First-principles data

According to HISS, H interstitial near the 4H-SiC(11-20)/nitrided SiO2 interface (1.4 Å into the amorphous SiO2 from interface 1, bonded to 1 N at charge +1, bonded to 1 Si at charge -1) (remark: one site in one model; a metastable level in HSE06; the H stays a proton, with its electrons on the stack's own atoms; the same calculation in HSE06 missed its lab check) has a transition level above valence band of 4H-SiC (0/-1) of 2.15 eV.